Simulation summary

Task: estimate the LAK on r²SCAN geometries result for an O atom (bonded to 2 In and 1 Ga; 3.88 Å from the defect) at an O vacancy holding one H (charge +1; as H on metal; the missing O was bonded to 1 Ga and 2 Zn; nearest metals Ga at 1.7 Å, Zn at 2.2 Å, Zn at 2.3 Å, Ga at 3.2 Å and Ga at 3.4 Å) in amorphous InGaZnO4 (remark: such values missed their lab check; a learned potential made the glass).
Answer: quadrupole coupling C_Q of ¹⁷O -4.62 MHz